Computed values

a Si dangling bond (backed by two O and one Si) near the interface of SiO2 on Si0.75Ge0.25(110) strained to Si, 1.4 Å into the amorphous SiO2 from interface 1, total charge -1, reaction: Si-H → H in one of that atom's back bonds by HISS (remark: one path at one site in one model; the bonds that change differ from those named; the reactants have a lower arrangement; the same calculation in HSE06 missed its lab check) -> forward activation energy 0.35 eV
normal Si–O bond near the SiO2/SiC interface on the polar faces of the 4H polytype, in interface model 4, 1.4 Å into the amorphous SiO2 from interface 1, the Si face, (0001), of 4H-SiC against SiO2, total charge 0, reaction: Si-O + H2O → Si-OH + H-O by r²SCAN+rVV10 (remark: one path at one site in one model; not checked against measurements) -> forward activation energy 1.45 eV, activation energy of the reverse reaction 0.63 eV, reaction energy (negative = exothermic) 0.81 eV
Si₂Ge≡Ge• centre near the SiO2/relaxed Si0.25Ge0.75(001) interface, 0.9 Å into the Si0.25Ge0.75 from interface 1, total charge 0, reaction: Ge• + HF → Ge-F + H by RPBE (remark: one path at one site in one model; the released atom ends up bonded, not free; an end point may not be fully relaxed; not checked against measurements) -> forward activation energy 1.13 eV
an As dangling bond (backed by one As, one Ga and one In) near the interface of Al2O3 on As-terminated In0.5Ga0.5As(001), 1.3 Å into the In0.5Ga0.5As from interface 1, the upper As-terminated (001) face of In0.5Ga0.5As against Al2O3, total charge 0, reaction: As-H + NH3 → As-NH2 + H2 by r²SCAN+rVV10 (remark: one path at one site in one model; may include a change elsewhere in the stack; not checked against measurements) -> forward activation energy 2.06 eV, activation energy of the reverse reaction 0.97 eV, reaction energy (negative = exothermic) 1.09 eV
O-vacancy defect near the HfO2(100) (orthorhombic)/SiO2 (amorphous) interface, 1.8 Å into the orthorhombic HfO2 from interface 1, total charge 0, reaction: the O vacancy + H2 → 2 H on its cations by r²SCAN+rVV10 (remark: one path at one site in one model; an end point may not be fully relaxed; more than one step, with one saddle converged; not checked against measurements) -> forward activation energy 0.35 eV
a regular O atom near the interface of GeO2 on Ge(001), 0.6 Å into the amorphous GeO2 from interface 1, total charge +1, reaction: H in a bond of the channel → H on the interface's O by HISS (remark: one path at one site in one model; an end point may not be fully relaxed; more than one step, with one saddle converged; the path dips below its start; the reactants have a lower arrangement; not checked against measurements) -> forward activation energy 0.94 eV
vacant O site near the boundary between HfO2/SiO2 and a Si0.5Ge0.5(001) layer constrained to the in-plane Si lattice constant, 0.3 Å into the Si0.5Ge0.5 from interface 1, the upper (001) face of Si0.5Ge0.5 against SiO2, total charge +1, reaction: Si-H-Si → Si-Si + H on a nearby anion by HISS (remark: one path at one site in one model; not checked against measurements) -> forward activation energy 2.40 eV
normal Si–Si bond in the vicinity of the Si0.5Ge0.5(001)/SiO2 interface (Si0.5Ge0.5 at the in-plane lattice constant of Si), 1.6 Å into the Si0.5Ge0.5 from interface 1, total charge 0, reaction: Si-Si + NH3 → Si-NH2 + H-Si by HISS (remark: one path at one site in one model; the bonds that change differ from those named; an end point may not be fully relaxed; the start differs between HSE06 and r2SCAN; not checked against measurements) -> forward activation energy 2.79 eV, reaction energy (negative = exothermic) 0.89 eV
an O vacancy near the interface of SiO2 on Si(110), 0.7 Å into the amorphous SiO2 from interface 1, total charge 0, reaction: Si-Si + H2 → Si-H + H-Si by RPBE (remark: one path at one site in one model; may include a change elsewhere in the stack; not checked against measurements) -> forward activation energy 1.52 eV, activation energy of the reverse reaction 2.16 eV, reaction energy (negative = exothermic) -0.63 eV
an O vacancy near the interface of SiO2 on the polar faces of GaN, 3.0 Å into the amorphous SiO2 from interface 1, the Ga face, (0001), of GaN against SiO2, total charge 0, reaction: among the atoms of Si-Si + a free H atom, a step that breaks Ga-O and forms Si-H by LC-ωPBE (remark: one path at one site in one model; a more direct path may be much lower; the start was held apart, and is no minimum; a doubtful saddle; no saddle lies above both ends; not checked against measurements) -> forward activation energy 0.00 eV